Simulation summary

We ran RPBE on r2SCAN geometries on the recoil ejection of WF from the surface of F/W(110) at a coverage of 4.7 atoms/nm² (kick along the outward normal to the group WF as a whole with ligands that it shared with its neighbours, which has 10 W-W, 1 W-F and 1 F-W bonds to the surface and whose W lies 1.52 Å below the highest atom, 0.85 nm² cell at 0 K) (remark: the same calculation in r2SCAN missed its lab check on differences between elements' cohesive energies) and found that its frozen-geometry removal energy E_rem of neutral WF is 8.66 eV.

We ran r2SCAN on S-for-Si substitution at the (211) twin boundary in C11b WSi2 (substituting for Si 2.0 Å from the boundary plane, one solute atom per 0.85 nm²) (remark: not checked against measurements) and found that its energy of the segregated solute minus that of the solute on a substitutional site in bulk WSi2 is -0.16 eV.

We ran r2SCAN+rVV10 on monoclinic P21/c Hf0.25Zr0.75O2 doped with 3.12% Si on the cation sites (stress-free, one quasi-random Zr24Hf7SiO64 cell) and found that its density is 6.666 g/cm3 and its effective polar phonon wavenumber is 353 cm^-1.

When an O atom (bonded to 1 In, 1 Ga and 1 Zn; 1.67 Å from the defect) at interstitial H (charge +1; as a hydroxyl; nearest metals Ga at 2.2 Å, Ga at 2.4 Å, Zn at 2.5 Å, In at 3.0 Å and In at 3.0 Å) in amorphous indium gallium zinc oxide with an atomic ratio of In:Ga:Zn = 3:2:1 is calculated with r2SCAN (remark: not checked against measurements; a learned potential made the glass; without the cell's charged background, about 0.2 eV higher per unit of positive charge; with the core hole its sign may differ), the initial-state O 1s core-level binding energy shift relative to the O average in the defect-free film is 0.12 eV and the O 1s binding energy shift in the initial-state approximation, relative to the same atom without the defect is 0.32 eV.

When EtSH adsorbed on GaAs(100)-(2×2), ending in As-S pairs (coverage 0.78 per nm², intact) is calculated with HSE06-D3//r2SCAN+rVV10 (remark: not checked against measurements), the adsorption energy E_ads (negative = exothermic) is -0.73 eV.

When HO2⁻ attack on the Ti-N bond of TiF3-NH2 in water, with the O-O bond of HO2⁻ kept intact (cluster model of an oxidised Ti nitride surface) (3 further explicit waters, etchant at 1 mol/L, a path on which the metal first binds the new group) is calculated with ωB97M-V/C-PCM//B3LYP-D4 (remark: this method missed its lab check; the change with temperature is unreliable; the metal has fewer neighbors than in many solids, so may react far more easily than its film; the metal may hold too few waters; ωB97M-V's barriers on metals are below measured ones), the decadic logarithm of the Eyring–Polanyi rate per bond in s⁻¹ at 80 °C with etchant at 1 mol dm⁻³ is 8.1.

When non-polar orthorhombic (Pbcn) HfO2 with Se on 1.56% of the anion sites (stress-free, Hf32O63Se cell) is calculated with r2SCAN+rVV10 (remark: not checked against measurements), the relative energy (polar Pca2_1 phase = 0) is 40.6 meV per formula unit.

When Cl on O's site in rutile SnO2 (space group P42/mnm) (charge +1, no free-carrier scattering, averaged over directions) is calculated with HSE06 (partly with r2SCAN force constants) + T-matrix and Boltzmann transport (remark: the same calculation in r2SCAN missed its lab check on dopants that give free carriers; the defect's scattering is probably a little low; rough, as an atom is too loosely held to be harmonic), the phonon thermal conductivity at room temperature and a defect density of 1 × 10¹⁷ cm⁻³ is 47.7 W/m-K, the lattice thermal conductivity at room temperature for a defect concentration of 1 × 10¹⁸ cm⁻³ is 47.6 W/m-K, the κL at room temperature with 1 × 10¹⁹ defects/cm³ is 46.4 W/m-K, the lattice thermal conductivity κL (300 K, 1e20 defects/cm³) is 38.5 W/m-K and the lattice part of the thermal conductivity at room temperature with 1 × 10²¹ defects per cm³ is 19.3 W/m-K.

We ran PBEsol ΔSCF on r2SCAN+rVV10 geometries on a Cl atom (in CH3AlCl; bonded to Al) of reacted AlMe2Cl (split into CH3AlCl2 (with Cl from the slab, on Cl) and CH3 (on Si)) on (101)-oriented α-cristobalite SiO2 with 4.9 × 10¹⁴ surface Cl atoms/cm² (coverage 0.61 per nm²) (remark: its lab check passed, but had no case like this; other products may be lower) and found that its binding energy Eb of the chlorine 2p3/2 level with respect to the vacuum level of the surface without adsorbates (calibrated to one measured line) is 204.66 eV.

We ran r2SCAN+rVV10 on the reaction SnH3* + H* → SnH2* + H2(g) (elimination from an adsorbed fragment; the group's H leaves with the other site's H) at neighbouring atoms of two dimers in one row (Ge-SnH3 and Ge-H) on otherwise H-covered Ge(001)-2×1 (2.56 nm² cell) and found that its zero-point energy correction to the activation energy is -0.09 eV and its zero-point vibrational energy (ZPVE) correction to the reaction energy for forming the separated products is -0.11 eV.

We ran PBE0-D3(BJ)//ωB97X-D3(BJ) on the gas-phase dissociative ionization e⁻ + Zr(OMe)4(PH3) → Zr(OMe)3(PH3)⁺ + OCH3 + 2 e⁻ (remark: not checked against measurements) and found that its Eth (thermochemical, 0 K) is 9.14 eV.

We ran rev-vdW-DF2 on Ni(CH3C(CH2)CH3)Cl adsorbed on Al-terminated NiAl(100) (remark: a bond is so stretched that an adsorbate may be little more than its pieces) and found that its Bader charge on the adsorbate (net) is -3.13 e, its work function change upon adsorption at one adsorbate per 1.0 nm² is 0.08 eV and its top harmonic vibrational frequency of the adsorbed species is 2963 cm^-1.

We ran r2SCAN+rVV10 on the band of the umbrella of CH3 bonded to Si (3 modes per cell) at the reacting site after the step SiMe3(NMe2) → SiMe3* + NMe2* on bare gold (111) substrate (1.2 nm² cell) (remark: not checked against measurements; the real surface's full reconstruction is left out; the product may have lower forms) and found that its infrared intensity per cell for polarization perpendicular to the surface is 1.2 km/mol.

We ran RPBE//r2SCAN+rVV10 on the removal of one surface atom as RuI3(g) on Ru(0001) slab, initially bare, with I surface coverage of 7.9 atoms per square nanometre (0.76 nm² cell) (remark: not checked against measurements; an upper bound) and found that its energy of removal at the most favourable site found, using surface ligands where any are needed is 2.45 eV.

We ran harmonic transition-state theory on optB88-vdW//rev-vdW-DF2 on the reaction CH3CH2CCHCCHCH* → CH3CHCCHCCHCH* + H* on Co/Si-terminated CoSi2(110) (remark: the same calculation in rev-vdW-DF2 missed its lab check on barriers) and found that its log10 kf(200 °C) in s⁻¹ is 7.8, its log10 kf(300 °C) in s⁻¹ is 8.6, its log10 kf(400 °C) in s⁻¹ is 9.2 and its lg(k_rev/s⁻¹) at 300 °C, site-normalised, unit coverages is 9.2.

We ran r2SCAN on α-Ga2O3 (R-3c) doped with H on 1.04% of the O sites (6.5×10²⁰ cm⁻³) (periodic array of neutral dopants, at the undoped r2SCAN lattice, no spin-orbit coupling) (remark: not checked against measurements) and found that its doped-to-undoped band velocity ratio at the Fermi surface, corrected for supercell band folding is 0.91, its retained spectral weight (unfolded band, Fermi surface) is 91 %, its site-projected band weight on H (Fermi surface) is 0.4 % and its contribution of the replaced host atom to the band at the Fermi surface before doping is 0.5 %.

When interstitial O in NbC (space group Fm-3m) (O takes a site of C and pushes that atom out, under 1 bar of O2, if no compound forms) is calculated with r2SCAN+rVV10 on rescaled r2SCAN geometries (remark: not checked against measurements; the defect's cell may have distorted, which slightly raises its energy), the log₁₀ ceq (dissolved O atoms per host atom, T = 100 °C) is -20.6, the log₁₀ ceq (dissolved O atoms per host atom, T = 400 °C) is -12.8 and the log₁₀ ceq (dissolved O atoms per host atom, T = 800 °C) is -9.1.

When an isolated slab with 6 metal-atom layers built from bulk ferroelectric Pca21 ZrO2 in the (001) orientation (polar axis c, 1×2 cell, with 2 × (OH⁻ added on the positive face and H⁺ added on the negative face), doped with 1 Nb for Zr and 1 N for O per 53 Å² cell, dopants in the outermost cation layer at the polarization's positive face) is calculated with r2SCAN+rVV10 (remark: not checked against measurements; includes a lasting rearrangement of the host), the niobium dissolution energy (monoclinic NbON in, monoclinic ZrO2 out) is -0.603 eV per Nb.

We ran ωB97M-V/SMD//B3LYP-D4 with no outer waters and a literature proton hydration energy on the aqueous equilibrium [Hg(C2H3O2)(H2O)3]⁺ ⇌ [Hg(C2H3O2)(OH)(H2O)2] + H⁺ (ligand, in any protonation state: acetate) (remark: this method missed its lab check; the method's mean absolute error on like measurements is 4.1 log units) and found that its −log Ka at 25 °C is -1.6 and its standard Gibbs free energy change for the reaction at 25 °C is -9.3 kJ mol⁻¹.

We ran HSE06-D3(BJ)//r2SCAN+rVV10 on the reaction FeI2* → Fe vacancy + FeI2(g) at a top Fe atom (originally bonded to 5 Cl) on (10-14) FeCl2 (1.50 nm² cell) (remark: not checked against measurements; includes a rearrangement of the surface; the vacancy's form may be peculiar to r2SCAN+rVV10) and found that its ΔE_des of the etch product is 3.61 eV.

We ran HSE06 ΔSCF on r2SCAN+rVV10 geometries on an O atom (bonded to C) of intact adsorbed Co(CO)3(NO) on HfO2(-111) (monoclinic, hydroxylated, 2.3 terminal OH nm⁻² + 2.3 bridging OH nm⁻²) (coverage 0.76 per nm²) (remark: its lab check passed, but had no case like this; a bond of the surface opens) and found that its binding energy Eb of the oxygen 1s level with respect to the vacuum level of the surface without adsorbates (calibrated to one measured line) is 538.55 eV and its binding energy offset of the oxygen 1s photoemission peak from the substrate's own peak is 3.35 eV.

When a bilayer of GaSe-type Ga2SSe (Se-Ga-Ga-S from the bottom) on GaSe sliding from AbbA BaaB to AbbA CbbC stacking (sites lettered from the bottom, anions in capitals, strained to a common lattice) is calculated with rev-vdW-DF2 (remark: not checked against measurements; sensitive to the choice of valence shells), the interlayer binding energy (in AbbA CbbC stacking) is 15.71 meV/Å², the barrier to interlayer sliding starting from AbbA CbbC stacking is 13.38 meV per unit cell, the sliding barrier per area (out of AbbA CbbC stacking) is 1.107 meV/Å², the interlayer sliding barrier for sliding away from AbbA BaaB stacking is 13.05 meV per unit cell and the peak interlayer shear stress (out of AbbA CbbC stacking) is 267 MPa.

When V on Ru's site in amorphous Ru80P20 (mean over sites) is calculated with RPBE on r2SCAN geometries (remark: not checked against measurements; a learned potential made the glass), the energy of substitution with V and Ru chemical potentials taken from the bulk elements is -1.07 eV.

We ran r2SCAN on an O atom (bonded to 1 Ga and 3 Zn at 1.85 to 2.33 Å) in amorphous GaZnO_x (Ga/Zn = 1/5) (defect-free, quenched sample 7) (remark: such values missed their lab check; a learned potential made the glass) and found that its ¹⁷O NMR quadrupolar coupling parameter C_Q is -3.40 MHz and its ηQ is 0.38.